Calculated properties

Task: estimate the GGA-PBE result for NiCdGa4Bi4 (space group C222).
Answer: density of states within about 0.2 eV of the Fermi level 0.511 states/eV per atom